- AlScO3 (#12), (100) slab, 12.3 Å thick: PBEsol conduction band minimum below the vacuum level 2.3 eV